Computed values

DD-PBE0 on HSE06 geometries predicts that a vacancy on the O sublattice paired with Ti on the Mg site in periclase (magnesium monoxide) (charge 0, spin 1, about C4v symmetry, nucleus: Mg with 5 O at 2.09 to 2.11 Å, 4.08 Å from the atom with the most spin) has a quadrupole coupling eQVzz/h of ²⁵Mg of 1.59 MHz and a net spin on the atom (in its Voronoi cell) of -0.035 electrons.